Simulation summary

Ti₃TaCo₂ in P4/mmm was studied in r2SCAN+SOC, where its theoretical maximum energy product equals 9 kJ/m³.
AcAuAsH in P3m1 was studied in r²SCAN, where its main component Vzz of the EFG tensor at Au equals -8.61 ×10²¹ V/m², its electric field gradient asymmetry η at the gold nucleus equals 0.00, its absolute value of the nuclear quadrupole coupling constant of gold equals 114 MHz and its frequency of the uppermost Au NQR line equals 57.0 MHz.
Within HSE06+SOC, the junction between AlP₁₋ₓSbₓ (x = 0.1875) and AlₓGa₁₋ₓAs (x = 0.875), coherently strained to (001)-oriented GaAs (remark: the electron barrier from the first layer into the second and hole barrier from the first layer into the second missed their lab checks) is found to have a CBO (Al₀.₈₇₅Ga₀.₁₂₅As relative to AlP₀.₈₁₂₅Sb₀.₁₈₇₅) of 0.335 eV.
Ba₃SrRu₂O₉ in P3̄m1 was studied in r2SCAN+SOC, where its ruthenium orbital moment m_orb for S ∥ c equals -0.016 Bohr magnetons and its orbital moment per Ru atom (M ∥ a) equals -0.012 Bohr magnetons.